formula & space group & method & remark & E$_{mix}$ (ref. ZnO$_2$ and ZnSe$_2$, both Fm-3m) [meV per atom] \\
\hline
Zn$_2$Se$_3$O & Pn-3m, #224 & MACE-MPA-0 (machine-learned potential) & doubtful: the cell and its end members may not have kept one structure & 113.2 \\